Q: What does SevenNet-0 (machine-learned potential) give for MgZnO₂ (Pm, no. 6)?
A: The heat of formation is -2.07 eV atom⁻¹.